Formula; System; Theory; Remark; Result
bare c-TaN(100) (distorted); "reaction Hf(NMe2)4 → C8H23HfN4* + H* (by C-H scission, on the surface's metal atoms; Hf(NMe2)4 = tetrakis(dimethylamido)hafnium) at a full inhibitor layer of bis(dimethylamino)dimethylsilane (bound by SiMe2(NMe2)2 → SiC4H12N* + C2H6N*; 1.3 per nm²), 1.54 nm² supercell"; rev-vdW-DF2//r²SCAN+rVV10; "not checked against measurements; a product has no bond to the surface, and might desorb; its electronic state is in doubt; the ideal slab's distortion is peculiar to this cell"; reaction energy (from the separated reactants to the adsorbed products) 0.29 eV
amorphous HfO2 with 6.7 OH per nm²; "reaction O-H* + ZrCl4 → O-ZrCl3* + HCl at a full inhibitor layer of butanethiol (bound by BuSH + OH* → C4H9S* + H2O; 3.3 per nm²), less one molecule per cell,, 1.19 nm² cell"; rev-vdW-DF2//r²SCAN+rVV10; "not checked against measurements; an unconfirmed saddle; one patch of a glass that a learned potential made"; "transition-state energy (relative to the separated reactants) -0.59 eV; activation barrier (from the adsorbed state) 0.90 eV; shift of the transition-state energy by the inhibitor (inhibited less uninhibited surface, each at its best site) 0.72 eV"
clean TiN(100); "reaction Ru(cymene)(chd) → Ru(chd)* + cymene* (Ru(cymene)(chd) = (1,3-cyclohexadiene)(p-cymene)ruthenium) at a full inhibitor layer of bis(dimethylamino)dimethylsilane (bound by SiMe2(NMe2)2 → SiC4H12N* + C2H6N*; 1.1 per nm²), less one molecule per cell,, lateral cell area 1.78 nm², under 10 Pa of gas"; transition-state theory on r²SCAN+rVV10; "not checked against measurements; from a constrained structure, not a true saddle; with estimated vibrations"; "log10 of the prefactor of the reaction from the adsorbed state in s⁻¹ (250 °C) 12.6; log10 of the rate constant of the reaction from the adsorbed state in s⁻¹ (250 °C) -9.3"
a-Al2O3 (F coverage: 7.2 nm⁻²); "reaction [C6H6N]H* + Hf(NMe2)4 → [C6H6N]Hf(NMe2)3* + HNMe2 (Hf(NMe2)4 = tetrakis(dimethylamido)hafnium) at a full inhibitor layer of aniline (bound by aniline → aniline*; 0.9 per nm²), lateral cell area 1.11 nm², under 10 Pa of gas"; transition-state theory on rev-vdW-DF2//r²SCAN+rVV10; "not checked against measurements; an unconfirmed saddle; one patch of a glass that a learned potential made; the slab has a lower form; with estimated vibrations"; "log10 of the net rate per site in s⁻¹, ignoring competing reactions (150 °C) 3.9; log10 of the net rate per site in s⁻¹, ignoring competing reactions (250 °C) 2.9; log10 of the net rate per site in s⁻¹, ignoring competing reactions (350 °C) 1.8"